Relaxed structures from a DFT study of interstitial O near the interface of Hf0.5Zr0.5O2/SiO2 on Si(001)

They can include metastable forms and reference structures, such as a clean host or a free molecule. Learned potentials proposed many of the starting structures, and made any amorphous part.

A periodic cell (H8Hf34O261Si244Zr32, charge -2), relaxed in HSE06:
579
Lattice="10.8885 10.8885 0 -10.8885 10.8885 0 1.0861 -0.355 38.0228" pbc="T T T"
O -2.549 8.089 0.22
O -8.018 13.592 0.17
O 2.87 13.59 0.166
O -2.549 18.979 0.225
Si -1.412 9.248 0.271
Si -6.846 14.721 0.303
Si 4.042 14.719 0.301
Si -1.411 20.137 0.273
Si 1.608 1.71 0.433
Si 2.02 7.038 0.375
Si 1.607 12.595 0.428
Si 2.022 17.93 0.38
Si -3.672 6.955 0.51
Si -6.763 9.376 0.457
Si 4.125 9.372 0.453
Si -3.67 17.842 0.512
Si -1.698 3.554 0.637
Si -3.373 12.667 0.588
Si 7.516 12.666 0.589
Si -1.698 14.443 0.639
Si 0.26 8.13 1.557
Si -8.046 10.927 1.647
Si 2.842 10.924 1.642
Si 0.26 19.021 1.561
Si 3.032 5.443 1.727
Si -2.395 10.883 1.724
Si 8.493 10.884 1.728
Si -5.204 13.652 1.681
Si 5.684 13.651 1.678
Si 3.036 16.331 1.727
Si -2.566 5.367 1.819
Si -5.235 8.172 1.77
Si 5.652 8.171 1.771
Si -2.566 16.255 1.823
Si 0.116 2.742 1.874
Si 0.118 13.627 1.87
Si -1.084 6.774 3.012
Si -9.344 9.513 3.022
Si 1.543 9.511 3.017
Si -6.601 12.249 3.006
Si 4.287 12.247 3
Si -1.083 17.663 3.015
Si 1.575 4.139 3.088
Si -6.532 6.776 3.142
Si 4.351 6.778 3.142
Si -3.834 9.55 3.068
Si 7.052 9.55 3.07
Si 1.577 15.024 3.083
Si -1.091 1.27 3.209
Si -3.949 4.087 3.178
Si -1.09 12.155 3.204
Si -3.949 14.975 3.183
Si -2.464 8.142 4.392
Si -7.958 8.167 4.406
Si 2.926 8.169 4.409
Si -5.238 10.892 4.407
Si 5.647 10.895 4.407
Si -7.944 13.611 4.404
Si 2.947 13.608 4.4
Si -2.464 19.032 4.395
Si -2.524 2.687 4.457
Si 0.227 5.47 4.461
Si -10.617 10.817 4.517
Si 0.271 10.812 4.515
Si -2.52 13.569 4.456
Si 0.233 16.354 4.458
Si -5.23 5.445 4.557
Si -5.237 16.336 4.557
Si -1.14 4.071 5.797
Si 4.269 4.061 5.835
Si -3.813 6.812 5.826
Si 1.582 6.823 5.807
Si -6.579 9.516 5.784
Si -1.132 9.472 5.82
Si 4.301 9.524 5.784
Si -9.265 12.239 5.813
Si -3.881 12.222 5.805
Si 1.623 12.237 5.807
Si 6.999 12.231 5.804
Si 4.271 14.947 5.827
Si -1.133 14.952 5.791
Si -3.819 17.701 5.824
Si 1.59 17.706 5.801
Si -1.133 20.365 5.821
Si -2.504 10.853 7.146
Si 8.382 10.868 7.14
Si 0.23 2.71 7.16
Si -2.479 5.427 7.193
Si 2.923 5.453 7.168
Si 0.222 8.135 7.198
Si -5.205 8.163 7.168
Si 5.68 8.176 7.164
Si -7.913 10.882 7.18
Si 2.97 10.889 7.188
Si -5.226 13.589 7.162
Si 0.237 13.592 7.159
Si 5.659 13.598 7.168
Si -2.482 16.305 7.176
Si 2.934 16.337 7.164
Si 0.229 19.021 7.184
Si -1.154 1.343 8.506
Si -3.871 4.063 8.533
Si 1.577 4.091 8.529
Si -6.567 6.779 8.526
Si 4.315 6.792 8.518
Si -9.284 9.495 8.515
Si -3.833 9.508 8.541
Si 1.589 9.511 8.527
Si 7.043 9.536 8.534
Si -6.538 12.232 8.547
Si -1.146 12.221 8.503
Si -3.858 14.932 8.524
Si 1.584 14.979 8.52
Si -1.133 17.664 8.541
Si -1.128 6.781 8.574
Si 4.329 12.257 8.555
Si 11.087 10.837 9.835
Si 2.987 2.751 9.854
Si -5.217 5.417 9.912
Si 0.224 5.42 9.933
Si 5.673 5.415 9.874
Si -2.508 8.13 9.937
Si 8.385 8.147 9.888
Si -7.91 8.151 9.89
Si 2.977 8.173 9.889
Si 0.193 10.848 9.87
Si -5.172 10.867 9.906
Si 5.718 10.917 9.908
Si -2.516 13.55 9.896
Si 8.372 13.584 9.894
Si 2.987 13.667 9.886
Si 0.219 16.31 9.897
Si 1.613 1.325 11.079
Si 1.583 12.263 11.109
Si 1.619 6.803 11.248
Si 7.002 6.791 11.232
Si -6.473 9.46 11.244
Si 4.37 9.544 11.231
Si -1.178 14.948 11.217
Si 1.599 17.67 11.228
Si -1.184 4.058 11.26
Si 4.357 4.067 11.289
Si -3.889 6.774 11.299
Si -1.157 9.506 11.304
Si 9.732 9.506 11.264
Si -3.826 12.182 11.334
Si 7.037 12.266 11.342
Si 4.318 15.007 11.346
Si 0.239 2.608 12.431
Si -7.88 10.903 12.412
Si 3.001 10.999 12.455
Si 0.207 13.543 12.479
Si 3.013 5.493 12.617
Si 0.266 8.162 12.617
Si 5.695 8.17 12.638
Si -2.543 16.318 12.585
Si 0.246 19.037 12.58
Si -2.538 5.42 12.673
Si -5.244 8.053 12.739
Si 8.367 10.83 12.683
Si -5.188 13.562 12.684
Si 3.003 16.467 12.672
Si -2.541 10.764 12.775
Si 5.701 13.649 12.754
Si 1.628 3.971 13.703
Si 1.561 14.96 13.74
Si -9.138 9.509 13.765
Si 1.697 9.627 13.784
Si -6.552 12.099 13.944
Si 9.901 12.103 13.896
Si -1.086 12.196 13.944
Si -1.156 17.689 13.918
Si -1.079 6.764 13.958
Si 4.285 12.251 14.01
Si -3.868 14.976 14.043
Si 4.269 6.924 14.069
Si 7.023 9.481 14.126
Si -3.854 9.325 14.224
Si 7.107 14.927 14.184
Si 4.425 17.569 14.226
Si 0.148 5.11 15.048
Si 2.704 2.437 15.078
Si 0.027 16.06 15.083
Si 0.653 0.098 15.151
Si -2 2.822 15.184
Si -7.546 8.594 15.203
Si 3.328 8.813 15.243
Si 5.147 10.421 15.237
Si 0.605 11.13 15.191
Si 2.645 13.5 15.181
Si -2.161 13.82 15.219
Si 5.871 5.753 15.315
Si -5.769 10.276 15.255
Si 8.239 7.851 15.427
O 1.608 1.347 15.598
O -0.917 3.992 15.636
Si -2.51 7.74 15.568
O 1.594 12.341 15.663
O -1.067 14.959 15.683
O 7.075 6.76 15.754
H 0.939 5.735 16.13
O -3.483 6.556 16.1
Si -4.274 5.145 16.239
H 0.774 16.724 16.172
O 3.15 3.241 16.419
O -2.686 13.015 16.544
O 3.029 14.328 16.533
O 0.365 10.301 16.584
H -5.518 10.752 16.647
H 5.458 10.799 16.645
O 8.479 12.928 16.579
O 0.376 21.079 16.556
O 5.149 5.383 16.727
O 2.589 8.767 16.739
O 2.521 19.446 16.68
O -1.992 19.058 16.901
O -1.715 8.175 16.952
O 5.218 16.391 16.992
O -3.514 4.198 17.348
Si 1.329 20.17 17.523
Si 1.404 9.528 17.573
Si 8.175 13.803 17.917
O -4.426 14.361 17.876
Si 2.699 3.325 17.969
O -0.597 6.011 18.033
Si -3.072 13.505 18.038
Si 2.445 14.6 18.022
O 0.847 14.915 17.98
O -1.052 16.823 17.96
O 1.27 4.071 18.127
Si -5.52 15.506 18.122
Si -0.882 7.597 18.225
Si -1.155 18.43 18.15
O 0.328 19.072 18.183
O 0.511 8.422 18.356
O -1.317 3.462 18.542
Si 4.783 16.506 18.545
O 2.108 10.581 18.588
O -8.221 12.728 18.569
O -1.778 14.344 18.568
Si -0.555 15.425 18.624
O 3.285 15.85 18.645
O 3.923 4.133 18.665
Si -0.156 4.589 18.705
O -8.901 10.189 18.699
O 2.684 13.224 18.842
O -3.498 12.29 18.99
O 7.38 12.856 18.985
O -5.917 7.132 19.135
O 6.009 5.57 19.262
O 5.807 15.581 19.402
Si -8.844 11.59 19.52
Si 2.084 11.901 19.545
O -1.742 7.8 19.61
O -1.942 18.707 19.567
O 0.532 1.181 19.867
O -4.28 9.932 19.948
O 6.563 10.367 19.916
O 0.519 12.219 19.874
Si 7.432 11.741 20.189
O -0.264 15.704 20.184
O -0.022 4.849 20.282
Si -3.413 11.277 20.257
O -1.779 11.105 20.417
O 9.009 11.348 20.355
Hf -5.065 8.182 20.592
Si -4.536 16.186 20.818
O -8.025 11.486 20.894
O 2.904 11.622 20.901
Si 6.372 15.628 20.901
Si -0.549 1.05 21.03
Si -0.553 11.943 21.029
O -3.015 4.254 21.141
Si -1.803 7.965 21.219
Hf 6.003 8.976 21.214
O -3.115 15.518 21.169
Si -1.697 18.95 21.156
O -4.559 6.296 21.407
O -0.438 19.82 21.445
O 6.353 6.797 21.457
O -5.656 15.189 21.457
O 6.988 12.29 21.636
O 3.195 5.873 21.665
O -3.835 11.943 21.66
O 3.454 16.668 21.75
Zr -1.119 4.479 21.823
O -3.31 8.324 21.772
O 5.287 14.767 21.753
Zr -1.207 15.41 21.828
O -0.781 2.442 21.892
O -6.557 8.276 21.939
O 4.169 8.338 21.856
O 7.863 8.708 21.94
O -0.813 8.972 21.896
O -0.925 13.329 21.868
O -1.624 6.541 22.024
O 1.544 7.872 22.07
O -1.599 17.562 22.052
O 1.697 18.644 22.075
O 2.855 3.224 22.203
Si 3.838 4.488 22.216
Si 2.999 7.323 22.337
O 10.873 11.134 22.34
O 0.136 11.221 22.315
O 2.741 14.136 22.298
Si 3.9 15.238 22.371
Si 3.135 18.113 22.393
O 5.471 10.321 22.584
O -5.957 10.731 22.742
Hf -7.664 11.952 22.778
Hf 3.056 12.002 22.826
Zr 0.716 20.123 23.062
O 0.404 4.846 23.19
Zr 0.642 9.295 23.156
O 0.346 15.732 23.178
Zr -3.376 6.652 23.291
Zr 7.55 6.729 23.311
O 2.584 10.042 23.297
O -8.363 10.016 23.359
Hf -4.438 11.832 23.539
Hf 6.564 11.842 23.526
O 4.816 12.839 23.626
O 1.574 1.843 23.728
O -5.995 13.099 23.72
O 1.507 12.751 23.793
O -4.454 16.011 23.83
Hf -0.441 1.564 23.939
O 3.777 4.749 23.863
O -2.04 4.882 23.948
O -4.441 5.033 23.91
Hf -0.524 12.497 23.936
O 3.3 7.331 24.017
O 8.404 12.902 24.02
O -2.538 12.993 24.002
O 3.805 15.494 24.008
O -2.076 15.85 23.95
O -5.007 7.606 24.114
O 5.857 7.688 24.087
Zr -6.389 9.274 24.068
Zr 4.428 9.275 24.131
O 3.367 18.125 24.053
Hf 1.843 3.84 24.192
Hf 1.777 14.765 24.25
O 0.577 18.748 24.623
O 0.551 7.873 24.675
Zr -0.493 6.051 24.753
O -2.213 7.443 24.785
O -4.591 10.181 24.81
O -0.312 10.706 24.768
O 10.627 10.669 24.785
Zr -0.505 16.975 24.761
O -2.197 18.402 24.806
O 6.204 10.25 24.919
Hf 5.012 6.01 25.003
Zr -3.423 14.58 25.021
O 3.658 11.274 25.137
Zr 7.523 14.547 25.078
Hf 5.038 16.864 25.075
O -7.173 11.341 25.158
O 0.093 3.108 25.287
O 0.045 14.001 25.308
O 1.353 5.535 25.494
O 6.547 12.654 25.537
O 1.343 16.429 25.494
O -4.327 12.59 25.609
Zr -6.36 13.168 25.829
Zr 4.507 13.155 25.756
O 2.679 3.081 25.945
O -5.316 15.006 25.946
Hf 2.119 7.367 26.021
O -7.213 8.841 25.985
O 3.685 8.821 26.044
O 2.652 13.927 25.967
O 5.576 14.964 26.044
Hf 2.138 18.274 26.011
O -4.219 6.324 26.417
O 6.676 6.335 26.369
O 3.732 6.106 26.536
O -1.142 6.037 26.639
O -2.289 9.775 26.555
O 8.601 9.801 26.57
O -1.141 16.938 26.64
O 3.723 17.002 26.566
Zr -4.079 10.702 26.739
Hf -2.611 7.612 26.796
Hf 8.273 7.628 26.817
Hf -0.383 10.476 26.816
Hf 10.521 10.49 26.807
Zr 6.808 10.688 26.784
O 1.445 0.825 26.928
O 1.245 9.159 26.901
Zr -7.871 10.513 26.915
Zr 3.004 10.514 26.946
O 1.428 11.697 26.926
O -2.938 14.67 26.938
O 1.243 20.043 26.895
O -2.913 3.791 26.986
O -0.968 1.512 27.115
O -0.978 12.384 27.119
Hf 0.902 2.763 27.171
Hf 0.89 13.636 27.208
O -6.167 11.764 27.424
O 4.693 11.84 27.386
O -4.422 8.879 27.597
O 6.499 8.856 27.611
Zr -4.422 15.837 27.907
Zr -4.417 4.956 27.969
O 1.868 6.914 28.082
O -0.944 7.954 28.076
O 1.862 17.814 28.075
O -0.957 18.843 28.093
O -3.62 12.021 28.234
O 7.25 12.074 28.216
O -0.517 3.96 28.257
O -0.541 14.845 28.253
O 2.216 3.799 28.38
Hf -2.059 13.429 28.428
O -5.99 14.517 28.422
O 2.202 14.712 28.384
Zr 3.31 5.512 28.517
Hf 8.861 13.432 28.452
Zr 3.315 16.423 28.546
O -2.883 6.206 28.611
O 4.875 14.593 28.559
O -2.896 17.085 28.592
Hf -0.955 5.905 28.789
Hf -0.964 16.793 28.796
O 5.169 6.421 28.89
O -5.716 6.451 28.908
O -8.118 9.717 28.913
O 2.748 9.722 28.934
O -0.292 10.363 28.915
O 10.604 10.361 28.919
Zr 0.797 8.547 29.027
Zr 0.803 19.436 29.02
Zr -5.302 12.754 29.253
Zr 5.582 12.803 29.254
Hf -5.138 8.39 29.434
Hf 5.752 8.353 29.437
O 0.907 12.791 29.43
O 0.886 1.902 29.456
O -3.629 14.372 29.464
O 7.274 14.376 29.484
O 5.375 10.483 29.686
O -5.508 10.508 29.753
O -7.184 12.412 29.954
O 3.715 12.411 29.96
O 0.156 6.967 30.176
O 0.156 17.859 30.176
Hf 2.342 2.991 30.263
O -1.654 12.79 30.318
O 9.224 12.773 30.339
Hf 2.352 13.892 30.258
O 2.902 5.122 30.422
O 7.35 8.239 30.448
O -3.536 8.258 30.441
O 2.877 16.029 30.44
Hf -7.33 10.378 30.576
Hf 3.583 10.38 30.572
Zr -0.024 11.409 30.633
Zr 10.867 11.399 30.641
O -1.357 4.665 30.836
O -1.357 15.563 30.833
O 0.883 9.386 30.948
O 0.917 20.272 30.946
O -6.495 8.5 30.961
O 4.41 8.499 30.964
O -5.061 13.412 31.325
O 5.839 13.397 31.333
Zr -2.99 14.158 31.458
Zr 7.907 14.15 31.479
O 1.955 0.87 31.688
O 1.057 3.722 31.725
O 1.95 11.758 31.677
O 1.055 14.599 31.72
Si -0.314 4.52 32.046
Si 7.707 8.446 32.005
Si -3.186 8.451 32
Si -0.312 15.405 32.041
O 3.498 3.406 32.135
O 3.507 14.299 32.126
O -3.812 4.959 32.179
Hf 0.262 7.889 32.201
O -3.809 15.853 32.175
Hf 0.273 18.776 32.198
O 2.396 7.239 32.327
O -1.724 7.895 32.254
O 2.394 18.126 32.338
O -1.716 18.787 32.254
O -3.427 9.994 32.393
O 7.462 9.992 32.387
O -1.014 11.031 32.353
O 9.879 11.017 32.365
Zr 2.509 5.21 32.526
Zr 2.508 16.097 32.538
Si -6.07 13.513 32.598
Si 4.819 13.509 32.597
O 0.334 5.844 32.688
O -3.077 12.636 32.709
O 7.817 12.628 32.73
O 0.339 16.728 32.684
O -4.373 7.63 32.839
O 6.523 7.63 32.85
O -7.67 9.866 32.777
O 3.216 9.865 32.765
O 4.75 5.992 33.039
Hf -6.825 7.983 33.017
Hf 4.061 7.981 33.019
Si -2.482 11.173 33.002
Si 8.41 11.163 33.011
O -6.639 12.042 32.998
O 4.243 12.039 32.988
O 4.747 16.878 33.041
Si -8.14 11.387 33.074
Si 2.74 11.384 33.064
O -1.085 3.61 33.18
Si -4.498 5.982 33.185
Si 6.394 5.982 33.188
O -1.083 14.5 33.178
O -5.47 14.226 33.94
O 5.418 14.218 33.94
O 0.291 8.723 34.008
O 0.294 19.608 34.008
O 1.928 0.797 34.4
O 1.924 11.683 34.392
O 2.448 5.25 34.486
O 2.447 16.136 34.497
O -3.691 5.875 34.601
O -2.626 10.987 34.626
O 8.261 10.972 34.633
O -3.687 16.758 34.603
Si -0.883 3.45 34.832
Si -0.881 14.342 34.828
O 3.424 7.662 34.888
O 3.429 18.549 34.89
O 0.637 2.895 35.196
O 0.637 13.78 35.193
O -1.618 7.469 35.344
O -1.616 18.359 35.345
O 3.492 2.545 35.441
O -1.254 4.915 35.393
Si -0.126 8.149 35.445
O -2.073 13.409 35.352
O 3.492 13.425 35.436
O 8.819 13.398 35.354
O -1.245 15.808 35.392
Si -0.124 19.038 35.446
Si 1.967 1.953 35.545
Si 2.462 6.498 35.514
Si 1.966 12.836 35.54
Si -5.773 13.696 35.466
Si 5.115 13.689 35.465
Si 2.466 17.389 35.519
Si -2.397 6.071 35.572
Si -3.063 12.155 35.65
O -4.673 12.485 35.603
O 6.216 12.478 35.603
Si -2.392 16.959 35.573
Si 7.826 12.146 35.651
O 0.954 7.007 35.812
O 0.958 17.899 35.817
O -0.076 9.22 36.699
O -5.446 14.685 36.724
O 5.442 14.681 36.721
O -0.078 20.109 36.7
O 1.89 1.25 37.004
O 2.892 5.925 36.975
O 1.89 12.132 36.999
O 2.895 16.817 36.981
O -3.017 6.006 37.072
O -3.012 16.892 37.073
O -2.729 11.696 37.152
O 8.159 11.69 37.155
H -0.136 3.623 37.329
H -5.028 9.597 37.272
H 5.861 9.592 37.269
H -0.138 14.515 37.331
O -6.76 7.893 38
O 4.129 7.888 37.995
